According to HSE06 ΔSCF on r²SCAN+rVV10 geometries, a surface Zr atom (bonded to 7 O, and to O of the adsorbate; 1.2 Å below the adsorbate-free surface's top heavy atom) beside intact adsorbed tricarbonyl(1,3-cyclohexadiene)ruthenium on hydroxylated monoclinic ZrO2(-111), with 4.5 bridging OH per nm² (coverage 0.75 per nm²) (remark: its lab check passed, but had no case like this; less sure for a transition metal in a compound) has a Zr 3d5/2 BE shift from the substrate signal of 0.56 eV.

According to rev-vdW-DF2, AlI3 adsorbed on Al-terminated γ-TiAl(110) precovered with 6.6 I per nm² (1.37 nm² cell) (remark: this method missed its lab check on clean surfaces; the surface itself rearranges; the layer rearranges into a higher form than its reference, and a lower one may exist; an adsorbed state may be short-lived; may include a further rebuilding of the surface) has a surface binding energy of the adsorbate, Eb (negative if bound) of 0.69 eV.

According to transition-state theory on ωB97M-V//r²SCAN+rVV10, the etch step (*O)2SiF2 + CF3(g) → (*O)SiF2• + *OCF3 (CF3• breaking the Si-O back bond, from the O side; once the site has reacted with 1 HF) on amorphous SiO2 with 4.1 F per nm² (at a site where one Si atom starts bonded to F at 1.56, F at 1.57, O at 1.60, O at 1.60 Å, 1.45 nm² cell) (remark: r2SCAN+rVV10 missed its lab check on barriers; one patch of a glass that a learned potential made; one site of one small amorphous model; semilocal DFT tends to lower or remove radicals' barriers; the surface is metastable, as it has a lower form) has a lg(k/s⁻¹) at 25 °C, reactant already adsorbed of -49.8, a lg(k/s⁻¹) at 250 °C, reactant already adsorbed of -23.3 and a lg(k/s⁻¹) at 600 °C, reactant already adsorbed of -9.2.

At the LAK on r²SCAN geometries level, an O atom (bonded to 2 In, 1 Ga and 1 Zn; 3.72 Å from the defect) at interstitial H (charge -1; as a hydroxyl; nearest metals In at 2.5 Å, In at 2.5 Å, Zn at 2.9 Å, In at 2.9 Å and Zn at 3.0 Å) in a-InGaZnO (In:Ga:Zn = 2:1:3) (remark: such values missed their lab check; a learned potential made the glass; metals trap two of the electrons, and in HSE06 such forms are almost never as stable as charge +1; includes a lasting rearrangement of the glass) shows a ¹⁷O C_Q of -2.09 MHz.

At the r2SCAN meta-GGA level, the sulfur-vacancy pair (S_{N}–V_{Ga}) in GaN (net magnetization 1 μB (q = -1), 0 μB (q = -2)) (remark: this method missed its lab check) shows a transition level ε(1−/2−) measured from the VBM of 1.39 eV and a transition level ε(1−/2−) measured down from the CBM of 0.98 eV.

At the PW6B95-D3(BJ)//ωB97X-D3(BJ) level, the gas-phase ligand exchange ScCp2Cl + Al(CH3)3 → Sc(CH3)CpCl + Al(CH3)2Cp (remark: not checked against measurements) shows an enthalpy change from reactants to products at 298 K of 143.9 kJ mol⁻¹.

According to r²SCAN ΔSCF on r²SCAN+rVV10 geometries, a surface Zn atom (bonded to 3 F and O, and to O of the adsorbate; 1.3 Å below the adsorbate-free surface's top heavy atom) beside intact adsorbed acetic acid on fluorinated wurtzite ZnO(101̄0) (F coverage 11.9 nm⁻²) (adsorption density 0.75 nm⁻²) (remark: its lab check passed, but had no case like this; the surface is metastable, as it has a lower form; its calibration, in a metal, may not carry over) has a Zn 2p3/2 BE (vs. E_vac of the adsorbate-free surface, one-point calibration to experiment) of 1028.39 eV.

According to ωB97M-V//r²SCAN+rVV10, the etch reaction GaF3(s) + CO(g) → GaF3(CO)(g) of GaF₃ (bulk) (R-3c) (remark: only r2SCAN+rVV10 has a lab check's verdict) has an energy of the overall reaction per atom removed of 2.24 eV.

According to HISS, substitutional P on the In site near the interface of In₀.₅Ga₀.₅As grown pseudomorphically on InP(001) (InP side of interface 1, depth 3.8 Å, 4 P first neighbours) (remark: one site in one model; shallow levels aren't counted) has a thermodynamically stable charge state for EF at the In₀.₅Ga₀.₅As valence band maximum of 2 e and a stable defect charge state at EF = EC of In₀.₅Ga₀.₅As of 0.00 e.

At the r2SCAN meta-GGA level, an added hydrogen atom in amorphous Ti₄₇N₃₃O₂₀ (in one cell, at the highest saddle of the easiest endless path, with nearby atoms Ti 1.74, N 2.31, O 2.32 Å away) (remark: a learned potential made the glass; no mode is imaginary here, as the unstable one also moves the host) shows a wavenumber of the lowest of three localised hydrogen modes in a rigid host of 264 cm⁻¹, a frozen-host H vibrational frequency ν2 (second of three in ascending order) of 928 cm⁻¹ and a highest of the three H vibrational frequencies with host atoms fixed of 1591 cm⁻¹.

At the harmonic transition-state theory on r²SCAN+rVV10//rev-vdW-DF2 level, HCOOH(ads) → CHOH(ads) + O(ads) on Mo(110) at a N(CH₃)₂ precoverage of 2.7 nm⁻² (supercell area of 1.12 nm²) (remark: the same calculation in rev-vdW-DF2 missed its lab check on clean surfaces' barriers; the barrier may be too high, as the path starts above the reactants' lowest state; any barrier to entering the layer is left out) shows a log10 γ (reaction probability per gas-phase collision with the surface, no blocking by the layer, 300 °C) of 0.0.

At the HISS level, the silicon-vacancy pair (Si_{Ge}–V_{Ge}) in Ge (μ_tot(q = 0) = 0 μB, μ_tot(q = -1) = 1 μB, q = -1 in a metastable atomic configuration) (remark: the spin is unsure; a lower electronic state was found; the pair isn't bound at some charges; from an extrapolated curve; such barriers missed their lab check, and real ones can be far lower) shows a classical activation energy for electron capture at charge 0, from the CC diagram of 0.91 eV and a classical h⁺ capture barrier (CCD curve crossing, q_initial = -1) of 0.07 eV.